DFT results

| Formula | System | Method | Remark | Result |
|---|---|---|---|---|
| polar orthorhombic (Pca21) HfO2 with Mg on 3.12% of the cation sites and Nb on 6.25% of the cation sites | stress-free, one quasi-random Hf29Nb2MgO64 cell, uniform polarization reversal with oxygen crossing the cation planes, through Pbcm | LDA | not checked against measurements | energy barrier to polarisation reversal, ΔEb 157.1 meV per formula unit; ΔE between final and initial polarization states, E_final − E_initial, with dopants kept on their original sites -1.3 meV per formula unit; Ps along c (ΔP/2) 67.8 μC/cm² |
| polar orthorhombic (Pca21) HfO2 with La on 6.25% of the cation sites and H on 3.12% of the anion sites | stress-free, one quasi-random Hf30La2O62H2 cell, lowest unconstrained path found for polarization reversal in 32 formula units | r2SCAN+rVV10 | not checked against measurements | energy barrier to polarisation reversal, ΔEb 40.1 meV per formula unit |
| wurtzite GaN with Cr on 25% of the cation sites | stress-free, one quasi-random Ga36Cr12N48 cell, uniform polarization reversal through the layered hexagonal structure | PBEsol | not checked against measurements; a structure has almost no gap, so the k-mesh may be too coarse; an electronic state is unsure | energy barrier to polarisation reversal, ΔEb 286.3 meV per formula unit; ΔE between final and initial polarization states, E_final − E_initial, with dopants kept on their original sites 1.4 meV per formula unit |
| polar o-phase of ZrO2 (Pca2₁) | (011) film at +3% biaxial strain, uniform polarization reversal with the polar and spacer layers swapping roles | PBEsol | not checked against measurements | energy barrier to polarisation reversal, ΔEb 41.3 meV per formula unit; Ps along c (ΔP/2) 44.7 μC/cm² |